Calculations on BaSrScBiO6 in R3 with SOGGA yield a volume of 14.1 Å³/atom.
With MACE-MPA-0 (machine-learned potential), we obtain for Na2TiTeO6 in R-3 a volume of 11.5 Å³/atom.
With rev-vdW-DF2, we obtain for InGa5Te3Se3 in Cm a volume of 28.7 Å³/atom.
With r²SCAN+D3(BJ), we obtain for ordered SnS0.4Se1.6 in C2/m a volume of 25.7 Å³/atom.
Calculations on Ti2NbWCu2 in P4mm with BEEF-vdW yield a volume of 15.4 Å³/atom.
With r2SCAN meta-GGA, we obtain for Ag4CuIn in P4/mmm a volume of 17.2 Å³/atom.
Calculations on HfWAg in P4/nmm with r2SCAN meta-GGA yield a volume of 17.9 Å³/atom.
Calculations on BaCdBiF in P4/nmm with SevenNet-l3i5+D3(BJ) (machine-learned potential) yield a volume of 26.9 Å³/atom.
With DFT (PBEsol), we obtain for UCuSb2 in P4/nmm a volume of 21.4 Å³/atom.
Calculations on BaCaAg2S2F2 in P4mm with DFT (PBEsol) yield a volume of 18.3 Å³/atom.
With MACE-MPA-0 (machine-learned potential), we obtain for Nb6CoRh in Pm-3 a volume of 16.8 Å³/atom.
Calculations on AuAsTe in C2/m with MACE-MPA-0 (machine-learned potential) yield a volume of 25.5 Å³/atom.
Calculations on BaMgAg2In in I-4m2 with DFT (PBEsol) yield a volume of 25.6 Å³/atom.
Calculations on K2AlGaSe4 in C2 with DFT (PBEsol) yield a volume of 29.1 Å³/atom.
Calculations on In2Ga3P4As in Imm2 with DFT (PBEsol) yield a volume of 22.7 Å³/atom.
With r2SCAN meta-GGA, we obtain for Hf2GaC in P63/mmc a volume of 16.2 Å³/atom.
Calculations on RhNiAl in Fmmm with N12 (remark: doubtful: it relaxed to a cell whose proportions differ from the given one's by over 8%) yield a volume of 14.2 Å³/atom.
With HISS, we obtain for SrCa3Y2O6 in Cm a volume of 14.1 Å³/atom.
With r2SCAN meta-GGA, we obtain for RbNa2SbO4 in I222 a volume of 16.9 Å³/atom.
With r2SCAN meta-GGA, we obtain for CoCrAs2 in Pmn21 a volume of 15.1 Å³/atom.
Calculations on NaAcPo2 in R-3m with DFT (PBEsol) yield a volume of 37.8 Å³/atom.
Calculations on Ca3Zn9In2Ga in Fmm2 with r2SCAN meta-GGA yield a volume of 20.1 Å³/atom.
With PET-OMat-S (machine-learned potential), we obtain for Nb4AgAu3In4 in Imm2 a volume of 19.2 Å³/atom.
Calculations on La2Yb2Se5S in Cm with MACE-MPA-0 (machine-learned potential) (remark: doubtful: it relaxed to a cell whose proportions differ from the given one's by over 8%) yield a volume of 28.4 Å³/atom.